| Formula | Case | Functional | Remark | Ruthenium 3d5/2 core-electron binding energy shift (ΔCEBE) from the same level in the substrate [eV] |
|---|---|---|---|---|
| RuAl(110) (clean surface) | surface Ru atom (bonded to 6 Al and 4 Ru, and to 2 I and Ti of the adsorbate; 0.4 Å above the adsorbate-free surface's top heavy atom) beside intact adsorbed TiI4, 1.00 nm⁻² coverage | PBEsol ΔSCF on r²SCAN+rVV10 geometries | its lab check passed, but had no case like this; partly dissociated, with a bond stretched by over 18%; at best metastable, as a reacted form is lower | 0.38 |